According to transition-state theory on rev-vdW-DF2//r2SCAN+rVV10 (no better than guessing on published processes), the initial uptake of tricarbonyl(trimethylenemethane)ruthenium after the inhibitor trimethoxy(propyl)silane (100 Pa; a layer with a one-molecule gap in each cell wherever it stays) on bare (001)-oriented C54 TiSi2 compared to amorphous SiO2 having 4.1 OH sites per square nanometer (P_prec = 10 Pa) (remark: this method missed its lab check on sticking probabilities; first steps on ideal surfaces, not a film's selectivity; one patch of a glass that a learned potential made; the limits are for a further step that takes 1 s or no time; the reference surface relaxed to a lower form; the slab has a lower form; this approach missed its lab check on selectivity; uptake on TiSi2(001) is rough) has a lower limit of log10(uptake rate on TiSi2(001) / uptake rate on SiO2) at 250 °C of 7.9, a lower limit of log10(uptake rate on TiSi2(001) / uptake rate on SiO2) at 350 °C of 7.5, an upper limit of lg(R_TiSi2(001)/R_SiO2) at T = 250 °C of 10.3 and an upper limit of lg(R_TiSi2(001)/R_SiO2) at T = 350 °C of 11.6.

According to PBE0-D3(BJ)//ωB97X-D3(BJ), gaseous CoBr2 (name: cobalt dibromide) (remark: not checked against measurements; a ground state's spin is unsure) has an IE_ad of 9.96 eV.

According to PBE0-D3(BJ), the gas-phase reaction Hf(OMe)4 + NH3 → Hf(NH2)(OMe)3 + MeOH has a magnitude of the imaginary vibrational frequency at the first-order saddle point of 677 cm⁻¹, a dTS(N-H), breaking bond of 1.387 Å, a dTS(Hf-O), breaking bond of 2.228 Å, an O-H distance of the forming bond at the TS of 1.126 Å and a Hf-N distance of the forming bond at the TS of 2.232 Å.

According to harmonic transition-state theory on r2SCAN+rVV10//rev-vdW-DF2, PtCl2(CO)* -> PtCl(CO)* + Cl* on PtSi(011) with Si termination, in the b < a < c setting (remark: the same calculation in rev-vdW-DF2 missed its lab check on barriers; the saddle is mainly another motion than the bond's breaking; further bonds break past the saddle) has a log10(kf/s⁻¹) at 200 °C of 12.2, a log10(kf/s⁻¹) at 300 °C of 12.2, a log10(kf/s⁻¹) at 400 °C of 12.2 and a log10 of the backward rate constant in site⁻¹ s⁻¹ at 300 °C and unit coverages of -0.5.

At the r2SCAN+rVV10 level, a single Au adatom on Si(111), with one CH3 on each top Si atom (without surface reaction) (remark: this method missed its lab check; may include a change of the surface itself) shows an adsorption energy relative to the isolated gas-phase atom (positive = exothermic) of 0.43 eV.

According to transition-state theory on optB88-vdW//r2SCAN+rVV10, the reaction [C2H3O2]* + Ru(EtCp)2 → EtCp* + [C2H3O2]Ru(EtCp)* (Ru(EtCp)2 = bis(ethylcyclopentadienyl)ruthenium) at a full inhibitor layer of acetic acid (bound by AcOH → C2H3O2* + ½ H2; 6.8 per nm²) on clean cobalt (0001) surface (10 Pa gas pressure, 1.47 nm² cell) (remark: not checked against measurements; a surface atom is drawn up, over an unknown barrier; from a constrained structure, not a true saddle; with estimated vibrations) has a base-10 logarithm of the unimolecular rate constant from the adsorbed state in s⁻¹ at 250 °C of -44.6.

At the r2SCAN+rVV10 level, a shorted SrRuO3(001)/BaTiO3(001)/SrRuO3(001) MFM stack (tetragonal P4mm ferroelectric, RuO2 electrode termination) (17 cation planes thick, ending in BaO, cubic perovskite SrRuO3 strained to fit the film, abrupt single-domain model, with Sr in place of all the outermost cations at its top interface) (remark: not checked against measurements; sensitive to spin) shows a ferroelectric modulation of the two-interface mean electron barrier (P↑ minus P↓) of -0.03 eV.

At the ωB97M-V//r2SCAN+rVV10 level, the reaction S-H* + HfCl4 → S-HfCl3* + HCl (first ligand exchange) on Ge(100)-(2×1) with SH-Ge-Ge-H dimers, all oriented the same way along the row (cell cross-section 1.28 nm² parallel to the surface) (remark: not checked against measurements) shows a pre-reaction adsorption energy, negative when bound of -1.02 eV, an E_rxn (separated products vs. separated reactants) of 0.10 eV, a reaction energy at the most stable site found, from separated reactants to separated products of -0.05 eV, a pre-desorption reaction energy, from separated reactants to adsorbed products of -0.17 eV and an E_des of the gaseous product of 0.27 eV.

At the HSE06+D3(BJ)//r2SCAN+rVV10 level, a single cobalt adatom on a bare GaN(10-10) surface (remark: the same calculation in r2SCAN+rVV10 missed its lab check on metal adatoms; functionals disagree on its spin) shows an atomic adsorption energy with respect to the isolated atom (negative means binding) of -2.376 eV.

At the HSE06 level, an Al vacancy in wurtzite AlN (overall spin moment 1 μB when the defect charge is -2, 0 μB when it is -3, metastable arrangement when it is -2) (remark: the carrier changes its orbital on the way; from an extrapolated curve; such barriers missed their lab check, and real ones can be far lower) shows a classical hole capture barrier at charge -3 from the configuration coordinate diagram of 1.85 eV.

At the HSE06 on r2SCAN geometries level, an O atom (bonded to 2 In and 1 Zn; to 2 In and 2 Zn without the defect; 3.21 Å from the defect) at interstitial H (charge -1; as a hydroxyl; nearest metals In at 2.5 Å, Zn at 2.7 Å, In at 2.7 Å, In at 2.8 Å and Zn at 3.1 Å) in amorphous In-Ga-Zn-O (In:Ga:Zn = 3:1:1) (remark: such values missed their lab check; a learned potential made the glass; it may ionize in a larger cell; metals trap two of the electrons, and in HSE06 such forms are almost never as stable as charge +1) shows a ¹⁷O quadrupolar coupling constant C_Q of 3.80 MHz.

At the ωB97X-D3(BJ) level, gaseous FeCl2⁺ (sextet, cation of: iron dichloride) shows a ZPE of 0.069 eV.